The (010) surface of orthorhombic Na$_2$CuO$_2$ (Immm, #71) (t$_{film}$ = 4.5 Å) was studied in DFT-PBE, where its density of states within about 0.2 eV of the Fermi level equals 0.269 states/eV per atom, its spin polarisation near the Fermi level equals 31.27 % and its largest spin moment on one atom equals 0.403 μB.
Within DFT-PBEsol, Nb replacing Ta in orthorhombic AgTaS$_3$ (Cmcm, #63) (1-in-6 replacement) is found to have a density of states within about 0.4 eV of the Fermi level of 0.081 states/eV per atom.